Simulation summary

Formula  Symmetry  System  Theory  Remark  Result
NiSi  Pnma  Br trapped at a vacancy of Ni, Br next to 5 Ni and 3 Si, one Si atom moved from its own site to a site of Ni, including the vacancy's formation, Br taken from HBr with release of H2, removed Ni referred to the pure element  PBEsol on rescaled r2SCAN geometries  not checked against measurements  dissolution energy neglecting zero-point vibrations 5.74 eV; solution energy including r2SCAN zero-point energy 5.74 eV
F diffusion along the Σ11 (113)[1-10] symmetric tilt grain boundary in bcc Mo  -  -  DFT-r2SCAN  this method missed its lab check  E_segr vs the solute in its ground-state site in bulk Mo (<0 = bound) -2.74 eV
vacancy-compensated Ga-doped ZrO₂ (monoclinic, P21/c) with 6.25% Ga on cation sites and 1.56% vacancies on O sites  -  film constrained in plane to the (001) net of the polar phase, biaxially strained by +1%, own lowest-energy orientation, alloy modeled by one Zr₃₀Ga₂O₆₃ SQS  HSE06 on r2SCAN+rVV10 geometries  not checked against measurements  energy relative to the polar orthorhombic Pca2_1 film -61.5 meV per formula unit
As dangling bond backed by one each of As, Ga and In, with a SH group added, near the interface of Al₂O₃ on As-terminated In₀.₅Ga₀.₅As(001)  -  1.3 Å inside In₀.₅Ga₀.₅As from interface 2, where its bottom As-terminated (001) surface meets Al₂O₃  DFT-HSE06  one site in one model; a metastable level; a lower structure may be missing; the passivant doesn't stay bonded at the defect; the defect moves or rebonds away from this site; its depth differs with its charge; this method missed its lab check  Fermi level position above the In₀.₅Ga₀.₅As VBM where the stable charge state changes between -1 and -2 0.49 eV
interfacial Mo in the Ir(111)/Ta-TaN(0001) coincidence interface (Ta-terminated TaN, WC structure type)  -  1 solute per 1.02 nm², 16:13 surface unit cell match, twist angle 13.9°, TaN strain 2.7% and 2.7%  DFT-r2SCAN  not checked against measurements; an idealized interface, with no sites tried inside the TaN; the host has moments that may be an artifact; the conductor would break within itself first  free-surface segregation energy of a solute from a substitutional site in bulk Ir to the TaN fracture surface (negative if bound) 1.91 eV
cubic hafnium nitride  Fm3̄m, #225  freestanding 1.69-nm-thick (111)-oriented thin film, 13-atomic-layer slab, Hf termination on both surfaces, 300 K, current ∥ [101̄]  PBEsol + non-self-consistent spin-orbit coupling on rescaled r2SCAN geometries  not checked against measurements; functionals differ widely on its moments  ballistic Landauer conductance per unit width at μ − EF = -0.2 eV 14.8 G₀/nm; ballistic Landauer conductance per unit width at μ − EF = -0.1 eV 16.0 G₀/nm; ballistic Landauer conductance per unit width at μ − EF = +0.1 eV 17.2 G₀/nm; ballistic Landauer conductance per unit width at μ − EF = +0.2 eV 15.6 G₀/nm
intermediate in the aqueous cleavage of the Si-O bond of Si(OH)3-OH by acetic acid  -  3 further explicit waters, etchant at 1 mol/L, associative path; at this point: adduct  ωB97M-V/SMD//B3LYP-D4  -  Wiberg bond order between the central Si and the leaving O 0.43; charge of the central Si in Knizia's intrinsic atomic orbital scheme 1.88 e; IAO charge on the leaving O -0.72 e
Sb_Ti defect 5.1 Å beneath the Si/Ti-terminated (210) surface of TiSi  -  axes b < c < a  rev-vdW-DF2  this method missed its lab check on pure metals  substitutional impurity formation energy (μ_Sb set by gaseous SbH₃ minus 3/2 H₂, μ_Ti by bulk solid Ti) 3.47 eV
low-density a-InGaZnO₄ (ρ = 5.53 g/cm³)  -  In atom (neighbours O at 2.10, 2.10, 2.19, 2.21, 2.22 and 2.35 Å; nearest metal In at 3.23 Å; 4.65 Å from the defect) at an O vacancy with one H 2.4 Å away (charge 0; as H on metal; the missing O was bonded to 2 In and 1 Zn; the metals nearest to the vacant site are In at 1.9 Å, In at 2.3 Å, Zn at 2.4 Å, In at 3.2 Å and Zn at 3.3 Å)  HSE06 on r2SCAN geometries  not checked against measurements; a learned potential made the glass; this method's Ga and In couplings were 30 to 70% too small in two measured radicals; the isotropic part lacks core polarization; this form is never the stable one in HSE06  isotropic hyperfine interaction with the indium-115 nucleus 71.6 MHz; principal ¹¹⁵In hyperfine coupling constant of least magnitude 70.5 MHz; ¹¹⁵In hyperfine coupling tensor principal component (intermediate in magnitude) 71.0 MHz; A_max(¹¹⁵In) (hyperfine principal value of largest magnitude) 73.3 MHz
GaF₃(011̄2) at its fivefold site  -  reaction Ga* + 3 F* + 2 iPrOH(g) → Ga vacancy + GaF(OiPr)2(g) + 2 HF(g) at a top Ga atom (originally bonded to 5 F), cell area 2.01 nm²  HSE06-D3(BJ)//r2SCAN+rVV10  r2SCAN+rVV10 missed its lab check on which materials etch  overall reaction energy per removed atom 4.59 eV
Mn substituting for Co at the Σ3 (112)[1-10] symmetric tilt grain boundary in fluorite CoSi2  -  one solute atom per 1.04 nm²  RPBE  not checked against measurements; the fracture surfaces are metastable  ΔW_sep per solute atom (Rice-Wang), as-cleaved solute site, negative for embrittlement -0.25 eV
α-cristobalite SiO₂(101) with 4.9 single Si-OH groups per nm²  -  reaction O-ZnMe* + O3 → O-Zn(OOOMe)* (oxidant's insertion; following O-H* + ZnMe2 → O-ZnMe* + CH4; the grafted Zn is bonded to one O of the surface), surface supercell of 1.63 nm²  HSE06-D3(BJ)//r2SCAN+rVV10  not checked against measurements; a spin crossing wasn't calculated; one determinant describes ozone poorly  transition-state energy relative to the separated reactants -0.45 eV; Ea,rev 2.23 eV
H/diamond(111) (one H on each outermost C)  -  band of the bend of CH bonded to three C (mixed with the motion of the slab's own bonds; 10 modes per cell) at the reacting site before the step C-H* + Hf(NMe2)4 → C-Hf(NMe2)3* + HNMe2, simulation cell of 0.9 nm²  DFT-PBEsol  -  intensity-weighted band centre (harmonic) 1197 1/cm
zinc-blende cadmium sulphide  F4̄3m, #216  Ca(Cd) center  DFT-HSE06  -  only stable charge state q 0.00 e
Au transport along the Σ11 (113)/[11̄0] symmetric tilt grain boundary in face-centred cubic Cu  -  -  DFT-r2SCAN  this method missed its lab check  energy difference between substitutional Au and the most stable state of Au there 0.00 eV; substitutional gold–copper vacancy pair energy relative to the most stable gold state there 0.81 eV
initially clean GaAs(110) after adsorption of 4.4 H atoms per nm²  -  cell area 1.35 nm²  HSE06//r2SCAN+rVV10  r2SCAN+rVV10 missed its lab check on level shifts  energy of the highest occupied electronic state in the slab's upper half, with the vacuum level at zero -5.22 eV; E_CBM − E_vac for the slab's top half -3.40 eV
amorphous Ga-Zn mixed oxide with a molar Ga-to-Zn ratio of 2:1  -  O atom (neighbours Ga at 1.81 Å (which has 4 O), Ga at 1.81 Å (4 O); 2.63 Å from the defect) at an O vacancy with one H 3.4 Å away (charge +1; as H on metal; the missing O was bonded to 2 Ga and 1 Zn; the metals nearest to the vacant site are Ga at 1.7 Å, Ga at 2.0 Å, Zn at 2.1 Å, Ga at 3.3 Å and Zn at 3.4 Å)  LAK ΔSCF on r2SCAN geometries  not checked against measurements; a learned potential made the glass; without the cell's charged background, about 0.2 eV higher per unit of positive charge  EB(O 1s) − ⟨EB(O 1s, defect-free film)⟩ -0.71 eV
diamond cubic silicon  -  Ge(Si)–Cuᵢ center, charge 0, spin 1/2, about C2v symmetry, nucleus: Si with 3 Si at 2.35 to 2.38 Å, 1 Ge at 2.44 Å and 1 Cu at 2.45 Å, 2.45 Å from the atom with the most spin, mean of 2 alike  DFT-HSE06  probably depends on the cell's size; the isotropic part lacks core polarization  ²⁹Si Fermi contact term -24.0 MHz; ²⁹Si dipolar hyperfine coupling T (A∥ = a_iso + 2T) 0.33 MHz
PO* + * → O* + P* on Rh(100), with * a surface site  -  -  rev-vdW-DF2  -  O-P bond length in the transition state (breaking bond) 2.11 Å; magnitude of the imaginary vibrational wavenumber at the saddle point, slab kept rigid 343 1/cm; transition-state net Bader charge of the adsorbate -0.48 e; E_ZPE(TS) − E_ZPE(IS) -0.05 eV
orthorhombic dicobalt silicide  Pnma, #62  randomly located oxygen interstitial defects (O_i), c = 6.2/100 per lattice site, FM starting guess, static ions, averaged over current directions  PBEsol + Kubo-Greenwood  not checked against measurements; may be somewhat high, as the method gives the perfect crystal a resistivity too; unreliable and perhaps mostly an artifact, as the method gives even the perfect crystal a sizable resistivity; the host has few or slow carriers, so it may be off severalfold; any ferromagnetism of this host is weak, and may not be real  ρ0↑ (↑ = spin parallel to the starting moments) 260 μΩ cm; spin-resolved residual resistivity for spin opposite to the starting magnetization 430 μΩ cm
monoclinic HfO2  P21/c  W on Hf's site next to a vacancy of O, on the O site with 3 Hf neighbours at a mean 2.08 Å, net spin 2 μB at charge 0 and 3 μB at charge -1, in a metastable form at charge 0  r2SCAN + one-dimensional multiphonon theory with HSE06 coupling  from an extrapolated curve; such values missed their lab check badly, and real capture can be far faster  electron capture cross-section σn at 300 K via direct multiphonon emission, defect charge q = 0 before capture 1.4e-14 cm²
As₂Se₃ (amorphous)  -  reaction Se-Se + H2O → Se-OH + H-Se of one molecule with one Se-Se bond, at one typical 2.37 Å bond, attacked Se bonded to 1 Se and 1 As, leaving Se bonded to 1 Se and 1 As at 101° to the bond  r2SCAN+rVV10  barely checked against measurements; a learned potential made the glass; probably about 0.2 eV too low, to judge by coupled cluster on molecules  transition state energy ETS (referenced to the free gas and pristine glass) 1.42 eV; activation energy Ea from the lowest-energy pre-reaction state at the bond 1.72 eV
aqueous conversion of [Sn(NO3)2(H2O)2] (roughly pentagonal pyramidal, singlet, ligand bound by 4 O) to [Sn(NO3)2(H2O)3] (square pyramidal, singlet, ligand bound by 2 O)  -  balanced by liquid water; ligand, in any protonation state: nitrate  r2SCAN-D4/SMD//B3LYP-D4 with no outer waters  not checked against measurements  standard Gibbs energy change at 25 °C 8.8 kJ mol⁻¹
cubic magnesium oxide  Fm3̄m, #225  Ag(Mg) center, charge +1, spin 1, about Oh symmetry, nucleus: Mg with 6 O at 2.08 to 2.13 Å, 3.01 Å from the atom with the most spin, mean of 12 alike  PBEsol on HSE06 geometries  the isotropic part lacks core polarization  ²⁵Mg Fermi contact term a_iso 0.51 MHz; anisotropic ²⁵Mg hyperfine coupling constant b (A∥ = a + 2b) -0.09 MHz
gas-phase reaction IrCl₃ + H₂O₂ → Ir(OOH)Cl₂ + HCl  -  -  transition-state theory with Eckart tunneling on PW6B95-D3(BJ)//ωB97X-D3(BJ)  the same calculation in ωB97M-V missed its lab check on rates; overstated, as the saddle lies below the reactants; strong spin-orbit coupling is left out  decadic logarithm of the reaction rate constant in cm³ per molecule per second at 100 °C in the high-pressure limit -12.4; decadic logarithm of the reaction rate constant in cm³ per molecule per second at 200 °C in the high-pressure limit -12.7; decadic logarithm of the reaction rate constant in cm³ per molecule per second at 300 °C in the high-pressure limit -12.9; decadic logarithm of the reaction rate constant in cm³ per molecule per second at 400 °C in the high-pressure limit -13.0
Cl-passivated Ge(001)-(2×1)  -  neutral Bi atom on Ge's site, surface supercell of 1.28 nm²  r2SCAN+rVV10  -  mean host–Bi bond length for substitutional Bi in the ninth atomic layer 2.69 Å; average Bi bond length to host neighbours in the surface layer, that site's Cl removed 2.77 Å
β-gallium(III) oxide  -  Hᵢ–Oᵢ center, μ_tot(q = 0) = 1 μB, μ_tot(q = -1) = 0 μB, q = -1 in a metastable atomic configuration  DD-r2SCAN  one charge is never the lowest (negative U)  acceptor ionization energy (0/-1) 3.21 eV; (0/-1) CTL below the CBM 2.33 eV
Al(CH₃CH(CH₂)CH₃)Cl* decomposition to AlCl* and CH₃CH(CH₂)CH₃* on the Al termination of Ni₂Al₃(101̄1)  -  -  r2SCAN+rVV10//rev-vdW-DF2  the same calculation in rev-vdW-DF2 missed its lab check; the barrier may be too low, as DFT didn't follow the whole path  intrinsic activation energy of the surface step, from the adsorbed reactant 0.43 eV
(001)-oriented polar orthorhombic Hf₀.₅Zr₀.₅O₂ (space group Pca2_1) between short-circuited (110)-oriented tungsten electrodes  -  8 cation planes thick, ordered alloy, bcc W strained to fit the film, abrupt single-domain model, polarization counted from cubic fluorite, with 1/2 O removed and 1/2 N added for each outermost cation at its top interface, polarized away from the top interface  r2SCAN+rVV10  not checked against measurements  normal component of the electric field within the film (negative if directed against the polarisation) 2.6 MV/cm
HfF₄ (100) surface  -  reaction Hf* + 4 F* + DME(g) → Hf vacancy + HfF4(DME)(g) (DME = 1,2-dimethoxyethane) at a top Hf atom (originally bonded to 6 F), cell area 1.52 nm²  RPBE//r2SCAN+rVV10  not checked against measurements  overall reaction energy per removed atom 0.32 eV
orthorhombic Hf₀.₅Zr₀.₅O₂(100) film on an amorphous Al₂O₃ substrate  -  O atom (bonded to 2 Al at 1.85 to 1.94 Å, 1 Hf at 2.32 Å and 1 Zr at 2.34 Å; 2.4 Å from the defect's centre; 0.3 Å into the amorphous Al2O3 from the interface) at an O vacancy (charge -1; spin moment 1 μB; at the interface) in a stack  r2SCAN ΔSCF on HSE06 geometries  atoms' shifts narrowly missed their lab check; one small model of the interface; the alloy is an ordered stand-in; the mean of any spin-split line; includes this model's interface dipole  oxygen 1s binding-energy shift relative to the mean line inside defect-free orthorhombic Hf₀.₅Zr₀.₅O₂ 0.06 eV
orthorhombic disilicon dinitride oxide  Cmc2₁, #36  N(O) center, μ_tot(q = +1) = 2 μB, μ_tot(q = 0) = 1 μB, q = 0 in a metastable atomic configuration  DFT-HSE06  -  (+1/0) CTL above the VBM 0.33 eV; donor ionization energy (+1/0) 6.26 eV